Calculated properties

* ZrTaS4 [Cm]: HSE06+D3(BJ) (remark: without LO-TO splitting) highest-frequency Γ mode without LO–TO splitting 405 cm⁻¹
* Sr₂AuP [Fm-3m]: DFT (LDA) direction-averaged hole mass m_h (harmonic mean) 0.140 m0, VRH shear modulus G 33.32 GPa, Hill-averaged Young's modulus 83.69 GPa, single-crystal elastic constant C11 116.2 GPa, single-crystal elastic constant C12 27.56 GPa
* SnSiGe₂ [Pm]: DFT-PBEsol formation energy 0.08 eV per atom
* MgCaTe₂ [P4/mmm]: DFT (LDA) VRH shear modulus G 29.23 GPa, Hill-averaged Young's modulus 72.78 GPa, single-crystal elastic constant C11 85.95 GPa, single-crystal elastic constant C12 38.37 GPa, single-crystal elastic constant C13 18.64 GPa, single-crystal elastic constant C33 104.8 GPa
* TiHf₃ [P4/mmm]: MACE-MPA-0 (machine-learned potential) mean atomic volume 21.4 Å^3/atom
* HfZrTiN₃ [P-3m1]: HSEsol calculated band gap E_g 0.00 eV
* RhSn₂ [I4/mcm], (110) in-plane biaxial strain of +3%, no out-of-plane cell relaxation: MACE-MPA-0 (machine-learned potential) elastic strain energy 25.73 meV atom⁻¹, average in-plane stress (tensile positive) 6.195 GPa
* silver iron sulfide [I-4]: DFT (LDA) total magnetic moment per atom 0.00 μB per atom
* ZnMg₃S₃Se [R3m], +0.5% biaxial strain parallel to (11-20): DFT-HSE06 calculated lowest direct band-gap energy E_dir 3.265 eV
* TiRh [Cmmm]: RPA@r2SCAN formation energy -0.76 eV per atom; vs experimental value: TiRh (phase not stated): formation enthalpy -143 kJ/mol (calorimetry at 1400 K, high-temperature mixing calorimetry)
* Al₄PAs₃ [Pmm2], [001] axis strained uniaxially by -1.5%: evGW@r2SCAN calculated band gap E_g 2.16 eV
* Hf₂TiS₅Se [Cm], [100] axis strained uniaxially by +1.5%: HSE06+D3(BJ) calculated band gap E_g 1.03 eV
* Y₃CuPbS₇ [P6₃]: PET-MAD-S 1.6 (machine-learned potential) single-crystal elastic constant C44 27.28 GPa, Poisson's ratio (Voigt–Reuss–Hill average) 0.318, longitudinal wave velocity of the polycrystalline aggregate 4.466 km s⁻¹, transverse elastic wave velocity in the polycrystal 2.307 km s⁻¹, Debye temperature from elastic constants 275.5 K
* bismuth oxytelluride [Fmmm]: DFT-PBEsol density of states within about 0.4 eV of the Fermi energy 0.072 states/eV per atom, VRH shear modulus G 38.49 GPa, Hill-averaged Young's modulus 99.64 GPa, maximum zone-centre vibrational frequency of the computational cell 434.4 cm⁻¹, Poisson's ratio (Voigt–Reuss–Hill average) 0.294, longitudinal wave velocity of the polycrystalline aggregate 3.700 km s⁻¹
* InAlB₂Sb₄ [Pmm2]: BLYP (remark: doubtful: it includes the strain energy of another functional's geometry) formation energy 0.29 eV per atom
* Cu₆S₂Se [I4/mmm]: DFT-HSE06 mean atomic volume 15.2 Å^3/atom
* Mg₃ZnCd [Imm2], P = 1 GPa: LAK density of states within about 0.2 eV of the Fermi energy 0.267 states/eV per atom
* TaV2C [Cmcm]: DFT (LDA) (remark: doubtful: it includes the strain energy of another functional's geometry) formation energy -0.43 eV per atom
* Ba2Sb [I4/mmm], -0.5% uniaxial strain along [110]: DFT-r2SCAN mean lateral strain ε_lat 0.080 %
* Ni₈Ga [I4/mmm]: DFT-r2SCAN mean atomic volume 10.8 Å^3/atom
* Sc₂GaAlN₄ [P2/m]: PET-OMat-S (machine-learned potential) VRH shear modulus G 112.5 GPa, Hill-averaged Young's modulus 284.8 GPa, Poisson's ratio (Voigt–Reuss–Hill average) 0.266, longitudinal wave velocity of the polycrystalline aggregate 8.500 km s⁻¹, transverse elastic wave velocity in the polycrystal 4.803 km s⁻¹, Debye temperature from elastic constants 730.4 K
* SrAuCuGe₂ [I-4m2], +1.5% biaxial strain parallel to (001): MS-B86bl mean atomic volume 20.4 Å^3/atom
* RbLi₂H₃ [Immm]: DFT-PBEsol mean atomic volume 12.8 Å^3/atom
* ScSbTi4O11 [Cm]: DFT-PBEsol average electronic part of the relative permittivity 6.363, n_∞ (orientational average) 2.523
* Cu3Au-type MnPt₃: DFT-HSE06 total magnetic moment per atom 1.27 μB per atom; vs experimental value: saturation moment per atom 1.01 μB (Cu3Au type, 0 K, ordered state)
* Ta₂WTi [Fm-3m], using the Ta₂WCu cell parameters: DFT-PBEsol lowest Γ-point phonon frequency excluding acoustic modes (imaginary reported as negative) 139.5 cm⁻¹
* LiCuZnSnS₂Se₂ [P1]: DFT-r2SCAN calculated band gap E_g 0.81 eV
* Pb₂HfTiSe₆ [P-1]: r2SCAN+rVV10+SOC mean atomic volume 26.5 Å^3/atom
* Mg₂LaNbO₆ [I4/m]: DFT-HSE06 formation energy -2.45 eV per atom
* Ca2CuO2I [R-3m]: DFT-PBEsol formation energy -2.07 eV per atom
* BaPdZnIn [R3m]: DFT-PBEsol (remark: without LO-TO splitting) highest-frequency Γ mode without LO–TO splitting 185 cm⁻¹
* BeTe [F-43m], -1.5% uniaxial strain along [110]: PET-OMat-S (machine-learned potential) lowest Γ-point phonon frequency excluding acoustic modes (imaginary reported as negative) 459.9 cm⁻¹, orientation-averaged phonon thermal conductivity at 300 K 80.99 W/m·K, mean phonon thermal conductivity κ_ph at 300 K, excluding phonon-isotope scattering 161.2 W/m·K